DFT results

* BN: monolayer hexagonal BN with 3 C added and 2 N removed, structure 7f20fc: PBEsol energy relative to the initial configuration -3.92 eV
* InP: the InP(110) surface with 2 O and 4 H added, and 1 P removed, structure 8cd503: PBEsol energy relative to the initial configuration 0.10 eV